Computed values

## crystalline Si3Ge (P-4m2) with 2.5×10²⁰ cm⁻³ of Te impurities at 0.694% Si-site occupancy, ordered alloy, periodic array of neutral dopants, site beside 2 Si and 2 Ge, at the undoped r2SCAN lattice, site symmetry mm2, no spin-orbit coupling
r²SCAN results
remark: not checked against measurements; another form is close in energy, and other methods may prefer it; its carriers are neither clearly free nor bound
computed change in E_g with doping (host-like valence edge to host-like conduction edge): -0.019 eV

## GaP (F-43m) with S on 3.12% of the P sites (7.7×10²⁰ cm⁻³), periodic array of neutral dopants, at the undoped r2SCAN lattice, no spin-orbit coupling
TASK on r2SCAN geometries results
remark: the same calculation in HSE06 missed its lab check
computed change in E_g with doping (host-like valence edge to host-like conduction edge): 0.002 eV